r2SCAN ΔSCF on r2SCAN+rVV10 geometries predicts that an N atom (in C6H18AlN3; bonded to 2 C and Al, and to Si of the surface) of reacted Al(NMe2)3 (inserted into a surface Ge-Si bond) on Si<sub>0.5</sub>Ge<sub>0.5</sub>(100)-(2×1) slab whose dimer atoms each carry one H (surface concentration Γ = 0.82 nm⁻²) (remark: its lab check passed, but had no case like this; one random arrangement of the alloy; other products may be lower) has a core-level N 1s binding energy (from the vacuum level of the adsorbate-free surface, calibrated to one measured line) of 404.42 eV. r2SCAN+rVV10 gives Pca2₁ HfO<sub>2</sub> with 6.25% Sc on cation sites, compensated by vacancies on 1.56% of O sites ((111)-oriented film at +3% epitaxial strain, biaxial, one Hf<sub>30</sub>Sc<sub>2</sub>O<sub>63</sub> special quasirandom structure, uniform switching in which polar layers become spacers and vice versa) (remark: this method missed its lab check; real films switch at far lower fields) an intrinsic coercive field from the path's steepest slope (forward) of 12.1 MV/cm and an intrinsic coercive field from the path's steepest slope (backward) of 12.3 MV/cm. PBEsol ΔSCF on r2SCAN+rVV10 geometries gives a surface N atom (bonded to 3 H and Al; donating 2 H bonds to F, donating an H bond to N; 0.1 Å above the adsorbate-free surface's top heavy atom) beside intact adsorbed WF6 on (10-10) surface of AlN with one NH<sub>2</sub> group bound to each outermost aluminum atom and one hydrogen atom to each outermost nitrogen atom (surface concentration Γ = 1.08 nm⁻²) (remark: its lab check passed, but had no case like this; at best metastable, as a reacted form is lower; a bond of the surface opens) a core-level N 1s binding energy (from the vacuum level of the adsorbate-free surface, calibrated to one measured line) of 404.04 eV and a core-level N 1s binding-energy shift (relative to the substrate's own line) of 3.10 eV. r2SCAN+rVV10//rev-vdW-DF2 predicts that the reaction Co(tmeda)Cl2* → Co(CH3N(CH3)CH2CHN(CH3)CH3)Cl2* + H* on Si-terminated CoSi2(111) precovered with 16.1 Si per nm² (1.49 nm² cell, tmeda: tetramethylethylenediamine) (remark: the same calculation in rev-vdW-DF2 missed its lab check on clean surfaces' barriers; the clean surface was searched harder than the layer; only an estimate, as no saddle converged; a reactant or product has no intact minimum; the clean surface's value is doubtful; it binds differently on the clean surface) has an energy of the transition state less that on the clean surface, both relative to the gas of -0.02 eV. harmonic transition-state theory on rev-vdW-DF2 predicts that the transfer of one oxygen atom from HCOOH* to the surface, leaving CHOH*, on Rh(211) initially covered with 1.7 EtCp groups/nm² (surface cell area 1.78 nm²) (remark: this method missed its lab check on clean surfaces' barriers; any barrier to entering the layer is left out) has a log10 of the reaction probability per collision from the gas (300 °C, if the layer doesn't block it) of -3.2. PBEsol gives the band of the wag of CH2 bonded to two C (one mode per cell) at the reacting site before the step O-H* + O-Si(nPr)Cl2* → (O)2Si(nPr)Cl* + HCl (earlier: Si(nPr)Cl3 binds at O-H and loses Cl as HCl) on amorphous SiO<sub>2</sub> with a surface OH density of 4.1 nm⁻² (cell area 1.5 nm²) (remark: such values missed their lab check in r2SCAN+rVV10; one small patch, and a learned potential made the glass) a harmonic wavenumber of 1303 cm-1. rev-vdW-DF2 predicts that the overall W(s) deposition reaction from WCl<sub>6</sub>(g) and B<sub>2</sub>H<sub>6</sub>(g), releasing 2 BCl<sub>3</sub>(g) and 3 H<sub>2</sub>(g) (remark: this method missed its lab check, putting depositions too far uphill) has an electronic reaction energy of -1.51 eV, a reaction free energy with each gas at 1 bar (200 °C) of -3.72 eV, a reaction free energy with each gas at 1 bar (300 °C) of -4.10 eV and a reaction free energy with each gas at 1 bar (400 °C) of -4.48 eV. r2SCAN on r2SCAN+rVV10 geometries gives a C atom (bonded to 3 F, and to Ru of the surface) of intact adsorbed CF3 on (2×2)-O/Ru(0001) (0.25 ML, hcp hollow) (surface concentration Γ = 0.99 nm⁻²) a Bader charge of C (ground state) of 1.59 e, a Bader charge of C (with the core hole, counting its charge) of 0.87 e and an adsorbate's gain of Bader electrons with the core hole (which overstates the charge transfer) of 0.62. HSE06 gives interstitial hydrogen close to the interface of o-HfO<sub>2</sub>(100) with amorphous Al<sub>2</sub>O<sub>3</sub> (within amorphous Al<sub>2</sub>O<sub>3</sub>, 3.6 Å off interface 1, attached to 1 O in charge state q = +1, to 2 Al in charge state q = -1) (remark: one site in one model; this method missed its lab check) an isotropic H-1 hyperfine coupling of the atom with the most spin (charge state 0) of 1065.0 MHz. r2SCAN gives Hf (P63/mmc) (in shear on (0001) along [2-1-10], other stresses relaxed) a strain normal to the plane (at 19.2% shear strain) of 1.3 % and a strain normal to the plane (at 21% shear strain) of 1.3 %. HSE06 predicts that N on O's site next to Y on Zr's site in HfZrO4 (Pc) (polar orthorhombic phase, Hf and Zr in alternate (001) planes, charge +3, spin 1/2, on the O site with 1 Hf and 2 Zr at a mean 2.11 Å, about C1 symmetry, nucleus: Y with 7 O at 2.09 to 2.77 Å and 1 N at 2.35 Å, part of the defect, 2.35 Å from the atom with the most spin) has a net spin on the atom (in its Voronoi cell) of 0.020 electrons, a net s spin on the atom (in its PAW sphere) of 0.001 electrons, a net p spin on the atom (in its PAW sphere) of 0.013 electrons, a net d spin on the atom (in its PAW sphere) of 0.021 electrons and a net f spin on the atom (in its PAW sphere) of 0.005 electrons. harmonic transition-state theory on r2SCAN+rVV10//rev-vdW-DF2 predicts that the reaction Mo((CH3)3CN)2(N(CH3)2)2* → Mo((CH3)3CN)2(CH3NCH2)(N(CH3)2)* + H* on Si-terminated Mo5Si3(110) (remark: the same calculation in rev-vdW-DF2 missed its lab check on barriers) has a log10 of the forward rate constant in s⁻¹ (200 °C) of 0.8, a log10 of the forward rate constant in s⁻¹ (300 °C) of 2.6, a log10 of the forward rate constant in s⁻¹ (400 °C) of 3.8, a log10 of the backward rate constant in s⁻¹ (300 °C, per site at unit coverages) of 2.9 and a log10 of the reaction probability per collision from the gas (300 °C) of 0.0. r2SCAN predicts that an O atom (bonded to 3 In; 2.84 Å from the defect) at interstitial H (charge -1; as a hydroxyl; nearest metals Ga at 2.4 Å, In at 2.4 Å, In at 2.5 Å, In at 2.7 Å and In at 3.5 Å) in amorphous In-Ga-O with In:Ga = 3:1 (remark: such values missed their lab check; a learned potential made the glass; metals trap two of the electrons, and in HSE06 such forms are almost never as stable as charge +1; includes a lasting rearrangement of the glass) has a quadrupole coupling C_Q of ¹⁷O of 5.79 MHz and a field-gradient asymmetry η of 0.36. RPBE//r2SCAN+rVV10 predicts that the reaction Cu(CO)* + Br* → Cu vacancy + CuBr(CO)(g) at a top Cu atom (originally bonded to 3 Br) on CuBr (110) surface (1.78 nm² surface cell) (remark: not checked against measurements; the whole slab distorted, so it may not be the real surface) has a desorption energy of the etch product of 0.33 eV. DD-PBE0 on HSE06 geometries predicts that the Si<sub>Hf</sub>-Al<sub>Hf</sub> complex in monoclinic hafnium oxide (P2<sub>1</sub>/c, #14) (charge 0, spin 1/2, about C1 symmetry, nucleus: Hf with 7 O at 2.05 to 2.20 Å, 2.2 Å from the atom with the most spin) (remark: a lower, rearranged state exists; the isotropic part lacks core polarization) has an isotropic ¹⁷⁷Hf hyperfine coupling a of -17.7 MHz and an axial ¹⁷⁷Hf hyperfine coupling b (A∥ = a + 2b) of -0.92 MHz. r2SCAN gives the P<sub>Ge</sub>-As<sub>Ge</sub> complex in germanium (Ge) (at the measured lattice, charge 0, C3v symmetry, atom: the defect's P, with 3 Ge as neighbours) a single-atom (Einstein) wavenumber (stiffest axis, with all other atoms held) of 350 cm-1, a single-atom (Einstein) wavenumber (middle axis, with all other atoms held) of 350 cm-1 and a single-atom (Einstein) wavenumber (softest axis, with all other atoms held) of 119 cm-1. r2SCAN predicts that an O atom (bonded to 1 In and 2 Ga; 2.85 Å from the defect) at an O vacancy (charge +2; the missing O was bonded to 1 In, 1 Ga and 1 Zn; nearest metals Zn at 2.2 Å, In at 2.4 Å, Ga at 2.7 Å, Ga at 3.2 Å and Ga at 3.8 Å) in amorphous In-Ga-Zn-O (In:Ga:Zn = 1:4:1) (remark: such values missed their lab check; a learned potential made the glass) has a quadrupole coupling C_Q of ¹⁷O of 6.23 MHz and a field-gradient asymmetry η of 0.12. harmonic transition-state theory on r2SCAN+rVV10//rev-vdW-DF2 predicts that the reaction Al(EtCp)(CH3)* → Al(EtCp)* + CH3* on Al/Ru-terminated RuAl(110) (remark: the same calculation in rev-vdW-DF2 missed its lab check on barriers; the slab's lower magnetic state isn't used) has a log10 of the backward rate constant in s⁻¹ (300 °C, per site at unit coverages) of 7.6. HSE06 gives the P<sub>Ge</sub>-Al<sub>Ge</sub> complex in hexagonal germanium dioxide (charge +1, spin 1/2, about C1 symmetry, nucleus: O with 1 Al at 1.71 Å and 1 Ge at 1.73 Å, 2.7 Å from the atom with the most spin) (remark: HSE06, which gave the structure, may spread the hole too far) a net p spin on the atom (in its PAW sphere) of 0.096 electrons. r2SCAN gives Mg/Ge co-doped rocksalt GaN with 8.33% Mg and 8.33% Ge on the cation sites (σ = 0, single SQS configuration, Ga<sub>40</sub>Mg<sub>4</sub>Ge<sub>4</sub>N<sub>48</sub>) (remark: the same calculation in r2SCAN+rVV10 missed its lab check) an energy relative to the wurtzite phase of 811.4 meV per formula unit. LAK on r2SCAN geometries predicts that an O atom (bonded to 1 In, 1 Ga and 1 Zn; 2.12 Å from the defect) at interstitial H (charge -1; as a hydroxyl; nearest metals Ga at 2.4 Å, Ga at 2.4 Å, In at 2.8 Å, Ga at 2.9 Å and Ga at 3.0 Å) in amorphous In-Ga-Zn-O (In:Ga:Zn = 1:2:1) (remark: such values missed their lab check; a learned potential made the glass; it may ionize in a larger cell; metals trap two of the electrons, and in HSE06 such forms are almost never as stable as charge +1; includes a lasting rearrangement of the glass) has a quadrupole coupling C_Q of ¹⁷O of -2.99 MHz. LDA gives a 4-layer stack of GaS in AbbA CaaC AccA CbbC stacking (stacking listed bottom to top, anions in uppercase) (remark: not checked against measurements) a lattice constant (fixed at the lone layer's) of 3.532 Å, an electrostatic potential step (vacuum above minus below) of 0.0 mV and an out-of-plane 2D polarization (positive upward) of 0.000 pC/m. r2SCAN+rVV10 gives one F atom on free-standing graphene with a 21.8° tilt boundary of pentagons and heptagons (at the TS for diffusion through the layer) (remark: bonds of the sheet break open) a distance from the sheet's mid-plane of 0.09 Å, a Bader charge of F of -0.66 e, a magnetic moment in the PAW sphere of F of 0.00 μB, a shortest distance from the guest F to the sheet's C of 1.38 Å, a largest displacement of an atom of the sheet of 1.15 Å and a deformation energy of the sheet of 5.63 eV. r2SCAN+rVV10 gives the reaction SiCl4 → SiCl3* + Cl* (dissociative adsorption) on bare α-Al2O3(0001) (1.37 nm² cell) a highest occupied level of the slab (before the step, relative to vacuum) of -6.70 eV, a lowest unoccupied level of the slab (before the step, relative to vacuum) of -1.34 eV and a change in the cell's outward dipole (at the transition state, from the surface before the step) of 0.03 e Å.